crystal	symmetry	system	theory	remark	result
amorphous InGaZnO4 cooled from the melt at 270 K/ps	-	Ga atom (bonded to 4 O; 3.18 Å from the defect) at interstitial H (charge -1; as H on metal; nearest metals Ga at 1.6 Å, Zn at 2.5 Å, Zn at 2.8 Å, Ga at 3.1 Å and Ga at 3.2 Å)	HSE06 on r2SCAN geometries	such values missed their lab check; a learned potential made the glass; usually not the lowest form at this charge	quadrupole coupling C_Q of ⁷¹Ga -25.3 MHz
cleavage of the Y–O bond by H2O2 (O–O bond retained) in water for the YF2(H2O)-OY(OH)2(H2O) cluster model of Y2O3	-	3 extra explicit H2O, [etchant] = 1 M, incoming ligand coordinates to the metal first	PBE0-D3(BJ)/SMD//B3LYP-D4	this method missed its lab check; the metal has fewer neighbors than in many solids, so may react far more easily than its film; the metal may hold too few waters; ωB97M-V's barriers on metals are below measured ones; forms with a further bridge, which can be much lower, were left out	Gibbs energy barrier at 25 °C (largest rise from the reactants or any minimum reached first) 30.5 kJ/mol; log10 of the Eyring rate per bond in s⁻¹ (25 °C, 1 mol/L of etchant) 7.4
SiO2 (amorphous, 4.1 surface OH per nm²)	-	surface O atom (bonded to Si, and to Hf of the adsorbate; 0.7 Å below the adsorbate-free surface's top heavy atom; one of 2 alike) beside the adsorbed product of the step O-H* + O-Hf(MeCp)2(OMe)* → (O)2Hf(MeCp)2* + MeOH (earlier: Hf(MeCp)2Me(OMe) binds at O-H and loses Me as CH4), adsorbed at a surface density of 0.69 × 10¹⁴ per cm²	r2SCAN ΔSCF on r2SCAN+rVV10 geometries	its lab check passed, but had no case like this; one small patch, and a learned potential made the glass; the surface is metastable, as it has a lower form; the product may have lower forms	core-level O 1s binding energy (from the vacuum level of the adsorbate-free surface, calibrated to one measured line) 536.47 eV; core-level O 1s binding-energy shift (relative to the substrate's own line) -1.73 eV; initial-state part of the O 1s shift (relative to the substrate's own line) -1.03 eV; final-state (screening) part of the O 1s shift (relative to the substrate's own line) -0.70 eV
otherwise clean Si(001)-2×1, with its top layer of Ge	-	reaction BH* → B* + H* (decomposition of an adsorbed fragment; the group's H moves to a surface Ge atom that is three or more bonds from its site) bridging neighbouring atoms of two dimers in one row (Ge and Ge), 2.36 nm² cell	HSE06-D3(BJ)//r2SCAN+rVV10	not checked against measurements; a state with two lone dangling bonds may have a lower, spin-polarized form; its electronic state is in doubt; the reference surface relaxed to a lower form; the surface rearranged as it relaxed	reaction energy 1.41 eV
Cu	Fm-3m	solute W on the (111) surface, unreconstructed, with the A step (close-packed, with a square microfacet), on the vicinal (557) surface with terraces 12.4 Å wide, one W per 7.6 Å of step, with W in place of a top-layer Cu atom at the step's foot	r2SCAN+rVV10 on rescaled PBEsol geometries	-	magnetic moment of W 0.3 μB
gas-phase reaction Al(EtCp) → Al(CH3) + cyclo[C(CH2)CHCHCHCH]	-	-	r2SCAN-D4//PBE0-D3(BJ)	not checked against measurements	reaction enthalpy at 298 K 260.4 kJ/mol
the reaction CH3CCHCCH2* → CH2CCHCCH2* + H* on Si-terminated PtSi(011) (axes b < a < c)	-	-	r2SCAN+rVV10//rev-vdW-DF2	the same calculation in rev-vdW-DF2 missed its lab check	activation barrier from the adsorbed reactant 1.72 eV
electron-impact cracking of (CF3)2CHOH gas to (CF3)2COH⁺ + H + 2e⁻	-	parent molecule: hexafluoroisopropanol	PBE0-D3(BJ)//ωB97X-D3(BJ)	-	thermochemical threshold energy at 0 K 12.65 eV
wurtzite ZnO	P63mc	Ni on Zn's site, charge +1, 3 unpaired electrons, no free-carrier scattering, 1e20 defects/cm³	PBEsol (partly with r2SCAN force constants) + T-matrix and Boltzmann transport	the same calculation in r2SCAN missed its lab check on dopants that give free carriers; leaves out scattering by the defect's spin or reorientation; the longest shear waves are probably too slow	mean phonon-defect scattering rate from the mass change alone (0.5 THz) 0.00013 ns⁻¹; mean phonon-defect scattering rate from the mass change alone (1 THz) 0.0020 ns⁻¹
gallium zinc oxide (amorphous, 1 Ga per 1 Zn)	-	Ga atom (neighbours O at 1.82, 1.83, 1.84 and 2.10 Å; nearest metal Ga at 2.83 Å; 2.32 Å from the defect) at an O vacancy (charge +1; the missing O was bonded to 3 Ga; nearest metals Ga at 1.9 Å, Ga at 2.3 Å, Zn at 2.8 Å, Ga at 3.0 Å and Zn at 3.4 Å)	HSE06 on r2SCAN geometries	not checked against measurements; a learned potential made the glass; this method's Ga and In couplings were 30 to 70% too small in two measured radicals; the isotropic part lacks core polarization; this form is never the stable one in HSE06	isotropic ⁶⁹Ga hyperfine coupling 59.9 MHz; principal ⁶⁹Ga hyperfine value (smallest in size) 55.3 MHz; principal ⁶⁹Ga hyperfine value (middle in size) 55.5 MHz; principal ⁶⁹Ga hyperfine value (largest in size) 68.7 MHz
clean (110) surface of tungsten	-	tetrakis(dimethylamido)molybdenum adsorbed on a full inhibitor layer of butanethiol (bound by BuSH → C4H9* + S* + ½ H2; 2.7 per nm²), less one molecule per cell,, 1.48 nm² supercell, gas pressure 10 Pa	transition-state theory on optB88-vdW//r2SCAN+rVV10	not checked against measurements; it binds more strongly between the inhibitors; its electronic state is in doubt; rates may be too high at low temperature; with estimated vibrations	log10 of the equilibrium fractional coverage by the intact molecule, ignoring reactions (250 °C) -2.2
vacancy-compensated Al-doped Pca2₁ HfO2, Al on 6.25% of cation sites and vacancies on 1.56% of O sites	-	Hf30Al2O63 SQS (one configuration), (001) film, in-plane strain 0% biaxial, single domain, long axis labelled 1, polarization axis labelled 3 with its sense taken from the fluorite parent	r2SCAN+rVV10	-	clamped-ion piezoelectric constant e33 0.55 C/m²; internal-strain part of the piezoelectric constant e33 -1.98 C/m²; clamped-ion elastic constant C33 461 GPa
third transition state in the aqueous cleavage of the Si-H bond of Si(AsH2)(SiH3)(OH)-H (a cluster model of silicon with arsenic) by OH⁻	-	3 further explicit waters, etchant at 1 mol/L, associative path; at this point: H transfer	ωB97M-V/SMD//B3LYP-D4	-	intrinsic atomic orbital charge on the central Si 1.17 e; intrinsic atomic orbital charge on the leaving H -0.49 e
gaseous GeBr2	-	name: dibromogermylene	ωB97M-V//ωB97X-D3(BJ)	-	Br 4p share of the orbital emptied by vertical ionization 61 %; Ge 4s share of the orbital emptied by vertical ionization 20 %; Ge 4p share of the orbital emptied by vertical ionization 17 %; root-mean-square radius of the orbital emptied by vertical ionization 2.1 Å
anatase cell of 8 TiO2 units in which yttrium replaces 1 of the titanium atoms and fluorine replaces 1 of the oxygen atoms	-	lowest-energy arrangement identified, unstressed, Cm, a ≤ b in the ideal anatase setting	DFT-LDA	not checked against measurements; functionals give different space groups; the cell is polar, so this may be a frozen ferroelectric's response; includes local shifts around the defects	ionic polarization from formal charges 5.8 μC/cm²
gaseous Rh(EtCp)	-	name: (ethylcyclopentadienyl)rhodium	binary-encounter-Bethe (BEB) theory on Hartree-Fock orbitals with an ωB97M-V threshold	not checked against measurements; Hartree-Fock's electronic state may differ from DFT's	electron-impact ionization rate coefficient (Maxwellian electrons, kT = 2 eV) 1.5e-15 m³/s; electron-impact ionization rate coefficient (Maxwellian electrons, kT = 3 eV) 8.1e-15 m³/s; electron-impact ionization rate coefficient (Maxwellian electrons, kT = 5 eV) 3.9e-14 m³/s; electron-impact ionization rate coefficient (Maxwellian electrons, kT = 10 eV) 1.7e-13 m³/s